| compound | symmetry | functional | result |
|---|---|---|---|
| Ag2ZnCl4 | I-42m | PET-OMat-S (machine-learned potential) | second-order elastic constant C44 7.15 GPa; Poisson's ratio ν_H in the Hill approximation 0.369; longitudinal acoustic velocity (polycrystalline average) 2.375 km/s; S-wave velocity of the polycrystalline material 1.082 km/s; Θ_D (elastic) 118.1 K |
| Bi4As2Se3 | P-3m1 | SevenNet-l3i5+D3(BJ) (machine-learned potential) | second-order elastic constant C44 31.78 GPa; Poisson's ratio ν_H in the Hill approximation 0.314 |
| Sr2AgO2Cl | R-3m | PET-MAD-S 1.6 (machine-learned potential) | second-order elastic constant C44 15.68 GPa; Poisson's ratio ν_H in the Hill approximation 0.344; longitudinal acoustic velocity (polycrystalline average) 4.294 km/s; S-wave velocity of the polycrystalline material 2.097 km/s; Θ_D (elastic) 249.4 K |
| PtCu2Sn2 | P-6m2 | PET-MAD-S 1.6 (machine-learned potential) | second-order elastic constant C44 22.00 GPa; Poisson's ratio ν_H in the Hill approximation 0.382; longitudinal acoustic velocity (polycrystalline average) 3.910 km/s; S-wave velocity of the polycrystalline material 1.708 km/s; Θ_D (elastic) 218.1 K |
| GeGaSbSe | P3m1 | rVV10 | second-order elastic constant C44 16.41 GPa; Poisson's ratio ν_H in the Hill approximation 0.261 |
| ScPdPtSn | F-43m | GGA-PBEsol | second-order elastic constant C44 66.09 GPa; orientationally averaged unscreened plasma frequency 4.829 eV; direction-averaged ρλ 12.93 10⁻¹⁶ Ω m²; Poisson's ratio ν_H in the Hill approximation 0.414 |
| BaMgAlSn2 | I-4m2 | SevenNet-0 (machine-learned potential) | second-order elastic constant C44 9.63 GPa; Poisson's ratio ν_H in the Hill approximation 0.378; longitudinal acoustic velocity (polycrystalline average) 2.877 km/s; S-wave velocity of the polycrystalline material 1.274 km/s; Θ_D (elastic) 139.2 K |
| Cd2SnGeN4 | I-4 | PET-MAD-S 1.6 (machine-learned potential) | second-order elastic constant C44 90.25 GPa; Poisson's ratio ν_H in the Hill approximation 0.319; longitudinal acoustic velocity (polycrystalline average) 5.703 km/s; S-wave velocity of the polycrystalline material 2.938 km/s; Θ_D (elastic) 403.4 K |
| K2NiBr5 | I4mm | GGA-PBEsol | second-order elastic constant C44 4.03 GPa; maximum atom-resolved spin moment 0.651 μB; Poisson's ratio ν_H in the Hill approximation 0.353; longitudinal acoustic velocity (polycrystalline average) 2.441 km/s; S-wave velocity of the polycrystalline material 1.162 km/s; Θ_D (elastic) 124.4 K |
| BaTiN2 | P4/nmm | PET-OMAD-S (machine-learned potential) | second-order elastic constant C44 43.34 GPa; Poisson's ratio ν_H in the Hill approximation 0.302; longitudinal acoustic velocity (polycrystalline average) 5.503 km/s; S-wave velocity of the polycrystalline material 2.932 km/s; Θ_D (elastic) 390.0 K |
| Cd3Zn2SSe4 | R3m | SevenNet-l3i5 (machine-learned potential) | second-order elastic constant C44 14.29 GPa; Poisson's ratio ν_H in the Hill approximation 0.349; longitudinal acoustic velocity (polycrystalline average) 3.769 km/s; S-wave velocity of the polycrystalline material 1.813 km/s; Θ_D (elastic) 203.3 K |
| CrAs2 | P-6m2 | BEEF-vdW | second-order elastic constant C44 52.87 GPa; Poisson's ratio ν_H in the Hill approximation 0.291; longitudinal acoustic velocity (polycrystalline average) 4.863 km/s; S-wave velocity of the polycrystalline material 2.639 km/s; Θ_D (elastic) 336.5 K |
| Al2BPAs2 | P3m1 | PET-MAD-S 1.6 (machine-learned potential) | second-order elastic constant C44 49.39 GPa; Poisson's ratio ν_H in the Hill approximation 0.241; Vickers hardness H_V from an empirical formula 7.817 GPa; longitudinal acoustic velocity (polycrystalline average) 6.534 km/s; S-wave velocity of the polycrystalline material 3.817 km/s; Θ_D (elastic) 471.2 K |
| Pd5InGe | P4/mmm | MACE-MPA-0 (machine-learned potential) | second-order elastic constant C44 55.43 GPa; Poisson's ratio ν_H in the Hill approximation 0.341; longitudinal acoustic velocity (polycrystalline average) 4.422 km/s; S-wave velocity of the polycrystalline material 2.171 km/s; Θ_D (elastic) 284.7 K |
| Ga7NAs6 | R3m | PET-OMat-S (machine-learned potential) | second-order elastic constant C44 31.47 GPa; Poisson's ratio ν_H in the Hill approximation 0.299; Vickers hardness H_V from an empirical formula 4.377 GPa; longitudinal acoustic velocity (polycrystalline average) 4.447 km/s; S-wave velocity of the polycrystalline material 2.380 km/s; Θ_D (elastic) 282.2 K |
| RhScAl2S6 | R-3 | PET-OMat-S (machine-learned potential) | second-order elastic constant C44 49.87 GPa; maximum phonon frequency at Γ (simulation cell) 370.9 cm-1; E_mix (ref. RhAl3S6 and RhSc3S6, both R-3) 27.24 meV atom⁻¹; Poisson's ratio ν_H in the Hill approximation 0.249; longitudinal acoustic velocity (polycrystalline average) 6.359 km/s; S-wave velocity of the polycrystalline material 3.675 km/s |